DFT results

formula, space group, case, method, remark, result
β-MoB, Cmcm, "(010) top surface, current along [001], single crystal with fully diffuse surfaces", r2SCAN + a Boltzmann size-effect model, not checked against measurements; its bulk resistivity comes from a calculation that missed its lab check, "ρ(295 K) of a square wire, w = h = 5 nm 21.7 μΩ·cm; ρ(295 K) of a square wire, w = h = 10 nm 15.9 μΩ·cm; ρ(295 K) of a square wire, w = h = 20 nm 12.9 μΩ·cm"
CH2F2 adsorbed on amorphous HfO2 with 6.7 OH per nm², -, "coverage 0.84 per nm², intact", ωB97M-V//r2SCAN+rVV10, "not checked against measurements; one small patch, and a learned potential made the glass", "adsorption energy, defined as E(adsorbate/surface) − E(surface) − E(free adsorbate) -0.69 eV"
process H2O + Ge(OH)2(GeH3)2 → GeH4 + Ge(OH)3(GeH3) in the aqueous phase, -, "undissociated molecules at 1 mol/L in pure water, no explicit solvent", PBE0-D3(BJ)/SMD//B3LYP-D4, checked against only a few measurements, reaction free energy at 25 °C -15.2 kJ mol⁻¹
gas-phase dissociative ionization e⁻ + HfMeF → HfMe + F⁺ + 2 e⁻, -, -, r2SCAN-D4//ωB97X-D3(BJ), not checked against measurements; the spin-orbit correction may lower a closed shell slightly too much, thermodynamic threshold energy at 0 K 24.47 eV
gaseous RhH(OAc)2, -, name: bis(acetato)hydridorhodium, binary-encounter-Bethe (BEB) theory on Hartree-Fock orbitals with an ωB97M-V threshold, not checked against measurements; Hartree-Fock's electronic state may differ from DFT's, total electron-impact ionization cross section Q_ion(10 eV) 0.0615 Å²; total electron-impact ionization cross section Q_ion(12 eV) 0.244 Å²; total electron-impact ionization cross section Q_ion(15 eV) 1.15 Å²; total electron-impact ionization cross section Q_ion(20 eV) 4.40 Å²; total electron-impact ionization cross section Q_ion(30 eV) 10.3 Å²; total electron-impact ionization cross section Q_ion(50 eV) 16.1 Å²
monoclinic ZrO2, -, Ge_Zr, r2SCAN with HSE06 band edges, -, "E_ZPL (hole capture, initial charge -2) 3.51 eV; lattice reorganization energy λ (h⁺ capture, initial q = -2) 0.93 eV; mean phonon energy of the q → q + 1 hole-capture transition with q = -2 66 meV; Huang–Rhys factor (lower bound) for hole capture in the -2 charge state 14.1; classical NMP hole-capture barrier (initial charge state -2) 1.78 eV; full width at half maximum of the emission band at 300 K for hole capture at charge -2 0.63 eV"
gas-phase dissociative ionization e⁻ + SiH2(OMe2) → SiH2 + Me2O⁺ + 2 e⁻, -, -, ωB97M-V//ωB97X-D3(BJ), not checked against measurements, thermodynamic threshold energy at 0 K 10.56 eV
Ca-doped polar orthorhombic ZrO2 (Pca2₁) with Ca on 3.12% of cation sites and charge-compensating vacancies on 1.56% of O sites, -, "(111) film at +2% biaxial strain, one quasi-random Zr31CaO63 cell, uniform polarization reversal through the tetragonal structure", r2SCAN+rVV10, -, volume per cation at the transition state 34.55 Å3; calculated electronic band gap (at the transition state) 4.22 eV
RhO3 → RhO2 + O (gas phase), -, -, B2GP-PLYP-D3(BJ)//ωB97X-D3(BJ), not checked against measurements; the double hybrid and the other functionals disagree, BDE at 0 K 1.71 eV
the aqueous cleavage of the Si-Br bond of SiH2(SiH3)-Br (a cluster model of silicon after a halogen's etch) by water, -, "3 further explicit waters, in pure water, associative path", r2SCAN-D4/SMD//B3LYP-D4, this method missed its lab check, "Gibbs free energy of association of the separated reactants into the reactant complex at 25 °C 23.2 kJ mol⁻¹; G(adduct intermediate) − G(separated reactants) at 25 °C 7.5 kJ mol⁻¹; G_rel of the product complex (25 °C, reference: infinitely separated reactants) -20.1 kJ mol⁻¹"
C1 Ta1, Fm-3m, "Mn impurity, rich limits set by the pure elements or spontaneous vacancies, ignoring other compounds", optB86b-vdW on r2SCAN geometries, the same calculation in r2SCAN missed its lab check, "equilibrium activation energy for diffusion by the C vacancy mechanism, relative to its most stable site (Ta-rich limit) 4.64 eV; Q (V_C mechanism, equilibrium, C-rich, from the most stable site) 6.43 eV"
reaction of [Sb(OH)3] with C6H6O2 in water to give [Sb(C6H4O2)(OH)(H2O)] and H2O, -, "ligand, in any protonation state: catecholate", ωB97M-V/SMD//B3LYP-D4 with 12 explicit outer waters, "not checked against measurements, and ωB97M-V/SMD's mean absolute error on binding constants is 1.8 log units", base-10 logarithm of the equilibrium constant at 25 °C 2.8; standard Gibbs energy of reaction (ΔrG°) at 25 °C -15.9 kJ mol⁻¹
W-doped Σ3 (112)[1-10] symmetric tilt grain boundary of fcc Ir, -, "substituting for Ir 1.4 Å from the boundary plane, one solute atom per 0.72 nm²", r2SCAN, this method missed its lab check, "ΔE_seg (bulk Ir substitutional reference, negative = exothermic segregation) 0.15 eV"
"Sn(OH)3–OSn(OH)3 + H3O⁺(aq) (Sn–O acid hydrolysis, SnO2 cluster model)", -, "1 further explicit water, etchant at 1 mol/L, hydrolysis", ωB97M-V/C-PCM//B3LYP-D4, "this method missed its lab check; includes the metal's uptake of water; the metal may hold too few waters; with so few waters the separated reactants lie too high, so the etchant seems too reactive; forms with a further bridge, which can be much lower, were left out", "Gibbs free energy of association of the separated reactants into the reactant complex at 25 °C -58.1 kJ mol⁻¹; free energy barrier to Sn–O bond breaking measured from the isolated reactants at 25 °C -11.7 kJ mol⁻¹; G_rel of the product complex (25 °C, reference: infinitely separated reactants) -4.3 kJ mol⁻¹"
Cl on O's site in amorphous In-Ga oxide (In:Ga = 2:1), -, "at an O site originally bonded to Ga at 1.86 Å, Ga at 1.94 Å, In at 2.26 Å", HSE06 (relaxed in HSE06), a learned potential made the glass; not checked against measurements; one site in one model, "reaction energy Er for occupying the vacant O site from ½Cl2 (charge state going from 0 to +1, electron chemical potential at the CBM, negative if downhill) -2.58 eV; reaction energy Er for occupying the vacant O site from ½Cl2 (charge state going from +2 to +1, electron chemical potential at the CBM, negative if downhill) -1.07 eV"
the gas-phase reaction [InCl2I]2 → 2 InCl2I, -, -, a collision-limit estimate on PBE0-D3(BJ), not checked against measurements, log10 of the upper limit to the high-pressure-limit rate constant (s⁻¹) at 200 °C 5.9; log10 of the upper limit to the high-pressure-limit rate constant (s⁻¹) at 300 °C 8.2; log10 of the upper limit to the high-pressure-limit rate constant (s⁻¹) at 400 °C 9.9
amorphous InGaZnO4 with 6.9 OH/nm², -, "reaction O-SiH3* + H2O → O-SiH2(OH)* + H2 (co-reactant's ligand exchange; following O-H* + SiH3(NiPr2) → O-SiH3* + HNiPr2; the grafted Si is bonded to one O of the surface), 1.16 nm² cell", transition-state theory on HSE06-D3(BJ)//r2SCAN+rVV10, r2SCAN+rVV10 missed its lab check on barriers; a higher saddle may lie on the way; one patch of a glass that a learned potential made; the barrier may be largely the molecule's release from another site, "lg(k/s⁻¹), adsorbed state → TS, at 400 °C 1.7"
first intermediate in the aqueous cleavage of the Si-O bond of Si(CH3)2(OH)-OSi(OH)3 (a cluster model of a low-k organosilicate) by water, -, "3 further explicit waters, in pure water, associative path; at this point: adduct", B3LYP-D4/C-PCM, -, Si–O distance to the leaving group 1.861 Å
bare Ru(0001), -, "reaction Ti(NMe2)4 → C8H23N4Ti* + H* (by C-H scission; Ti(NMe2)4 = tetrakis(dimethylamido)titanium) at a full inhibitor layer of acetylacetone (enol) (bound by Hacac → C5H7O2* + ½ H2; 2.5 per nm²), less one molecule per cell,, 1.57 nm² cell", optB88-vdW//r2SCAN+rVV10, not checked against measurements, "transition-state energy referenced to the reactants at infinite separation -0.50 eV; barrier height measured from the adsorbed state 0.57 eV; change in transition-state energy on inhibition, inhibited minus uninhibited, most favourable site on each surface 2.03 eV; reaction energy before product desorption, relative to the separated reactants -0.92 eV"
gas-phase TS for HfI4 + B(OH)(OSiH3)2 → Hf(OB(OSiH3)2)I3 + HI, -, singlet path; second reactant: a molecular model of boron's hydroxyl; surface modeled: silica, ωB97X-D3(BJ), "another of the model's groups binds in the highest saddle, which may lie too low", bond-forming H···I distance 1.74 Å; Mayer bond order of the forming H-I bond 0.72
gaseous AsF2⁻, -, "singlet, anion of: arsenic difluoride", ωB97X-D3(BJ), -, mode 1 harmonic frequency (3 modes sorted low to high) 233 cm⁻¹; mode 2 harmonic frequency (3 modes sorted low to high) 542 cm⁻¹; mode 3 harmonic frequency (3 modes sorted low to high) 581 cm⁻¹
a 4-atom Co cluster on monolayer WS2, -, lowest heaped or upright form, r2SCAN+rVV10, -, "smallest Co-Co separation within the cluster 2.36 Å; closest contact with a surface S atom 2.10 Å; Σq_Bader over the cluster atoms 1.12 e; cluster net spin magnetic moment from Hirshfeld analysis 6.1 Bohr magnetons; adhesion energy of the cluster to the support, without cluster relaxation energy (positive = attractive) 4.35 eV"
Si, -, "O_i-Ge_Si associate, charge 0, C1 but nearly Cs symmetry, local vibrational mode: the 2nd highest of 2, mostly of atoms other than the defect's O", r2SCAN, -, greater of the fractional contributions to the mode kinetic energy from the 2 Si neighbours 1.61 Å away from the O of the defect 0.48; fraction of the mode's kinetic energy on a Si atom 1.61 Å from the defect's O atom (smaller fraction of 2 such atoms) 0.47
Al atom inserted into amorphous Y2Si2O7, -, "charge +3, mean over cells", HSE06 on r2SCAN geometries, not checked against measurements; a learned potential made the glass; a lower path may be missing, "migration energy barrier to a distance of 10 Å, referenced to the lowest site 4.52 eV"